Crystal & Space group & System & Theory & Computed largest spacing between adjacent energy levels near the Fermi level [eV] & Computed energy gap between occupied and unoccupied states [eV] & experiment \\
\hline
wurtzite ZnO & P63mc & Be substituting for Zn, 1 in 18 & HSE06 & 2.661 & 2.661 & undoped ZnO (wurtzite, P63mc): band gap = 3.4 eV (300 K) \\